DFT results

Formula; Space group; System; Theory; Remark; Result
PtGe₂Si₂₁O₄₈; C2, #5; -; HSE06; -; theoretical least direct gap 2.14 eV
Ru₃P₂ (ruthenium phosphide); P-3m1, #164; -; r2SCAN; -; "density 8.81 g/cm³; energy above competing phases -38 meV/atom; cohesive energy 5.68 eV/atom; states at Fermi level 0.44 per eV per atom"
Ca-Pt-Zn compound CaPt₂Zn₂; I4/mmm, #139; -; r²SCAN+rVV10; -; formation energy -0.73 eV per atom
Cd₃Al₂Se₆ (cadmium aluminum selenide); R3, #146; -; r²SCAN+rVV10; -; theoretical band gap 1.93 eV
Sr₂SiO₄; Pnma, #62; -; r2SCAN; -; "binding energy of a hydrogen-like donor 192.3 meV; orbital radius of a hydrogen-like donor 5.1 Å; static permittivity that screens a point charge 8.0"
L10 NiPt; -; -; OFR2; -; "density 16.32 g/cm³; states at Fermi level 1.17 per eV per atom"
Zr-Cu-In compound Zr₄Cu₂In₅; P2/m, #10; -; r2SCAN; -; "density 7.87 g/cm³; energy above competing phases 34 meV/atom; cohesive energy 4.20 eV/atom; states at Fermi level 0.69 per eV per atom"
Y-Pd compound Y₃Pd₅; P-62m, #189; (11-21) surface; r2SCAN; on the first side of (11−21), C next to Y, H to Pd and Y; "barrier to splitting adsorbed CH4 in r2SCAN 0.97 eV; barrier to splitting gaseous CH4 in r2SCAN 0.761 eV; energy of CH4's fragments side by side in r2SCAN -0.17 eV; transition-state energy for splitting CH4 in r2SCAN 0.76 eV"